| Crystal | Space group | Case | Theory | Remark | Result |
|---|---|---|---|---|---|
| Al3Ta | I4/mmm, tetragonal | cleavage fracture on (001) planes, D022 structure, cut between atomic planes 2.12 Å apart, with Al outermost on one side and Ta and Al on the other | PBEsol on rescaled r2SCAN geometries | not checked against measurements | Griffith work of fracture after relaxation in a 1×1 in-plane cell (both fracture surfaces together) 4.41 J/m^2; unrelaxed work of separation (both surfaces combined) 4.63 J/m^2; critical stress σ_c for rigid cleavage, estimated at the r²SCAN peak-stress opening 29.7 GPa |
| alpha-Al2O3 | - | P substitutional on O | HSE06 hybrid DFT | not checked against measurements | free-to-bound emission linewidth at room temperature (hole capture in charge state -1) 0.77 eV |